DFT results

Sc2MgS (space group R3m) by r²SCAN → magnetization M 0.00 μB per atom